Simulation summary

r2SCAN meta-GGA predicts that intermetallic Mn<sub>2</sub>Pt<sub>3</sub>Zn (P-3m1, No. 164) (on the lattice of Mn2Co3Zn) has a mean distance to the nearest neighbour of 2.479 Å and a mean distance from the Pt site to its first shell of neighbours of 2.616 Å.

DFT (PBEsol) predicts that intermetallic AgHg<sub>5</sub>Cu (Imm2, No. 44) (on the lattice of AgAu5Cu) has a mean distance to the nearest neighbour of 2.767 Å and a mean distance from the Hg site to its 12 nearest neighbours of 2.851 Å.

r2SCAN meta-GGA gives intermetallic NbVIr<sub>10</sub> (C2/m, No. 12) (on the lattice of ZrNbIr10) a mean distance to the nearest neighbour of 2.708 Å and a mean distance from the V site to its 12 nearest neighbours of 2.734 Å.

r2SCAN meta-GGA gives ordered In<sub>0.5</sub>Al<sub>0.5</sub>P<sub>0.5</sub>Sb<sub>0.5</sub> (P2<sub>1</sub>/m, No. 11) (+2% biaxial strain in the (001) plane, other dimensions held) a mean distance to the nearest neighbour of 2.598 Å, a shortest distance from Al to its first shell of neighbours of 2.403 Å and a longest distance from Al to its first shell of neighbours of 2.580 Å.

r2SCAN meta-GGA predicts that RbUO<sub>3</sub>Cl (P2<sub>1</sub>/m, No. 11) (+3% uniaxial strain along [100], other dimensions held) has a mean distance to the nearest neighbour of 2.261 Å, a shortest distance from Rb to its first shell of neighbours of 2.916 Å and a longest distance from Rb to its first shell of neighbours of 3.737 Å.

r2SCAN meta-GGA gives Mn<sub>2</sub>CrSiS<sub>6</sub> (R3, No. 146) (on the lattice of Mn2CrGeS6) a mean distance to the nearest neighbour of 2.383 Å and a mean distance from the Si site to its 6 nearest neighbours of 2.357 Å.

r2SCAN meta-GGA predicts that Ba2Li6In (P-3m1) (+1.5% uniaxial strain along [0001]) (remark: doubtful: the k-mesh, or the interpolation on it, may be too coarse) has a mean distance to the nearest neighbour of 3.154 Å and a shortest distance from Li to its first shell of neighbours of 3.028 Å.

r2SCAN meta-GGA gives V4Mn5 (I4/mmm) (+3% shear strain between [001] and [100]) a mean distance to the nearest neighbour of 2.429 Å, a shortest distance from V to its first shell of neighbours of 2.423 Å and a longest distance from V to its first shell of neighbours of 2.530 Å.